DFT (PBEsol) run on tetragonal Zn5GaSn (No. 123) (remark: without LO-TO splitting) finished: highest-frequency Γ mode without LO–TO splitting = 188 cm⁻¹
LC-ωPBE run on monoclinic Al4InNPAs3 (No. 8), in the Al4GaNPAs3 lattice finished: calculated lowest direct band-gap energy E_dir = 6.320 eV
HISS run on rhombohedral LaCeTiAlO6 (No. 146) finished: highest spin magnetic moment among all atomic sites = 0.951 μ_B
DFT (PBEsol) run on Rb2NaCe3S6 (C2/m) finished: ΔEf = -1.72 eV atom⁻¹
DFT (PBEsol) run on rhombohedral BiGaF6 (No. 148), (11-20) biaxial strain, ε = +0.5% (remark: without LO-TO splitting) finished: highest-frequency Γ mode without LO–TO splitting = 573 cm⁻¹
HSE06 hybrid DFT run on cubic Dy2CuAu (No. 225) finished: magnetic moment per atom = 2.49 μ_B/atom
DFT (PBEsol) run on orthorhombic ordered Cd0.8Mg0.2Te (No. 44) finished: bulk modulus B = 40 GPa
DFT (PBEsol) run on orthorhombic ordered Cd0.5Hg0.5S (No. 26) finished: V/N = 25.0 Å³/atom
r2SCAN meta-GGA run on orthorhombic ZnGa2SiN4 (No. 25) finished: ρ_calc = 5.487 g/cc, average nearest-neighbor distance ⟨dNN⟩ = 1.821 angstrom, lattice constant a = 3.104 angstrom, lattice parameter b = 6.359 angstrom, length of lattice vector c = 4.431 angstrom, mean distance between the silicon site and the 4 closest atoms = 1.782 angstrom
DFT-LDA run on Ti2MoAl3 (P2/m) finished: calculated band gap Eg = 0.00 eV
DFT (PBEsol) run on orthorhombic TiIrSi2 (No. 31) (remark: without LO-TO splitting) finished: highest-frequency Γ mode without LO–TO splitting = 417 cm⁻¹
PET-OMat-S+D3(BJ) (machine-learned potential) run on In2Al2N3P (Cm), +1.5% uniaxial strain along [001] (remark: without LO-TO splitting) finished: highest-frequency Γ mode without LO–TO splitting = 674 cm⁻¹